First-principles data

Formula; Case; Functional; Remark; Result
surface decomposition of HCN* to CN* + H* on the Si termination of tetragonal-phase MoSi2(112); -; optB88-vdW//rev-vdW-DF2; the same calculation in rev-vdW-DF2 missed its lab check; saddle-point energy with respect to the gaseous reactant -0.25 eV
splitting of chemisorbed SiH3CH3 into adsorbed SiH2CH3 and a hydrogen adatom on Si-terminated TaSi2(10-12); -; rev-vdW-DF2; "this method missed its lab check; a reactant or product has no intact minimum"; saddle-point energy with respect to the gaseous reactant -0.77 eV
the reaction SiF3CH3* → SiF2CH3* + F* on Mo(110); -; RPBE//rev-vdW-DF2; DFT didn't follow the whole path; saddle-point energy with respect to the gaseous reactant 0.93 eV
splitting of chemisorbed C2H6 into adsorbed C2H5 and a hydrogen adatom on Si-terminated NiSi2(111); -; RPBE//rev-vdW-DF2; -; saddle-point energy with respect to the gaseous reactant 1.90 eV
reaction Rh(acac)(cod)* → Rh(cod)* + acac* on Rh(111) precovered with 0.6 acac per nm²; 1.57 nm² cell, acac: acetylacetonate, cod: 1,5-cyclooctadiene; RPBE//rev-vdW-DF2; DFT didn't follow the whole path; saddle-point energy with respect to the gaseous reactant 0.89 eV
the reaction Ru(Me-amd)2(CO)2* → Ru(Me-amd)2(CO)* + CO* on Ru(0001) precovered with 12.6 Si per nm²; 1.59 nm² cell, Me-amd: N,N'-dimethylacetamidinate; optB88-vdW//rev-vdW-DF2; "the same calculation in rev-vdW-DF2 missed its lab check on clean surfaces' barriers; the layer has a lower arrangement that the search missed; the surface itself rearranges; the layer rearranges into a lower form than its reference; the search may have missed a lower arrangement of the layer; DFT didn't follow the whole path"; saddle-point energy with respect to the gaseous reactant -0.58 eV
the reaction SiH3OC(CH3)(CHC(CH3)(O))* → SiH2OC(CH3)(CHC(CH3)(O))* + H* on Si-terminated IrSi(011) (axes b < a < c); -; rev-vdW-DF2; "this method missed its lab check; the saddle has no imaginary mode on a rigid slab; it probably has a faster way to split; the saddle is mainly another motion than the bond's breaking"; saddle-point energy with respect to the gaseous reactant -1.82 eV
elementary step SiCl3CH3* → CH3* + SiCl3* on NiSi(111) with mixed Ni/Si termination; -; RPBE//rev-vdW-DF2; only an estimate, as no saddle converged; saddle-point energy with respect to the gaseous reactant 1.74 eV
elementary step AlH2(CH2CHCH2)* → AlH2* + CH2CHCH2* on IrAl(110) with mixed Al/Ir termination; -; rev-vdW-DF2; "this method missed its lab check; the barrier may be far too high, as the path may not begin at the reactant's lowest pose; an earlier saddle may be higher"; saddle-point energy with respect to the gaseous reactant -2.39 eV
reaction Ni(tmeda)Cl2* → Ni(CH3N(CH3)CH2CHN(CH3)CH3)Cl2* + H* on Al/Ni-terminated NiAl(110) precovered with 12.2 Al per nm²; 1.64 nm² cell, tmeda: tetramethylethylenediamine; optB88-vdW//rev-vdW-DF2; "the same calculation in rev-vdW-DF2 missed its lab check on clean surfaces' barriers; the surface itself rearranges; only an estimate, as no saddle converged"; saddle-point energy with respect to the gaseous reactant -1.24 eV
reaction Si2H6* → 2 SiH3* on Si-terminated C49-TiSi2(021) (axes a < c < b); -; RPBE//rev-vdW-DF2; "the path may rise further; only an estimate, as no saddle converged; further bonds break past the saddle"; saddle-point energy with respect to the gaseous reactant 0.54 eV
the reaction Ru(dmbd)(CO)3* → Ru(CH3C(CH)C(CH2)CH3)(CO)3* + H* on Ru/Si-terminated CsCl-type RuSi(110) precovered with 1.2 dmbd per nm²; 1.7 nm² cell, dmbd: 2,3-dimethylbutadiene; RPBE//rev-vdW-DF2; -; "saddle-point energy with respect to the gaseous reactant 2.09 eV; coverage-induced shift of the transition-state energy from its clean-surface value, both relative to the gas phase 0.21 eV"
surface reaction PtCl2(CO)2(a) → PtCl2(CO)(a) + CO(a) over Si-terminated PtSi(011) (axes b < a < c); -; r²SCAN+rVV10//rev-vdW-DF2; "the same calculation in rev-vdW-DF2 missed its lab check; it probably has a faster way to split; only an estimate, as no saddle converged"; saddle-point energy with respect to the gaseous reactant -2.00 eV
dissociation of adsorbed WO2Br2 into adsorbed WO2Br and Br on W(110); -; r²SCAN+rVV10//rev-vdW-DF2; the same calculation in rev-vdW-DF2 missed its lab check; saddle-point energy with respect to the gaseous reactant -4.96 eV
reaction N2H4* → 2 NH2* on Ir(111) precovered with 1.2 (MeCp) per nm²; 1.61 nm² surface supercell; RPBE//rev-vdW-DF2; any barrier to entering the layer is left out; saddle-point energy with respect to the gaseous reactant -0.20 eV
the reaction SiI3N(CH3)2* → N(CH3)2* + SiI3* on Si-terminated NbSi2(10-12); -; RPBE//rev-vdW-DF2; "only an estimate, as no saddle converged; further bonds break past the saddle"; saddle-point energy with respect to the gaseous reactant 0.75 eV
Al(C2H5)3* dissociation to Al(C2H5)2* and C2H5* on the Al-terminated θ-CuAl2(001) surface at an acac precoverage of 2.2 nm⁻²; 1.83 nm² cell, acac: acetylacetonate; RPBE//rev-vdW-DF2; "the layer has a lower arrangement that the search missed; the surface itself rearranges; the layer rearranges into a higher form than its reference, and a lower one may exist; only an estimate, as no saddle converged"; saddle-point energy with respect to the gaseous reactant 2.15 eV
surface reaction AlClI2_ads → AlClI_ads + I_ads on CoAl(110), Al/Co termination; -; rev-vdW-DF2; this method missed its lab check; saddle-point energy with respect to the gaseous reactant -3.38 eV
the reaction EtCpH* → (EtCp)* + H* on Co/Si-terminated CoSi2(110); EtCpH: 1-ethylcyclopentadiene; RPBE//rev-vdW-DF2; -; saddle-point energy with respect to the gaseous reactant 0.99 eV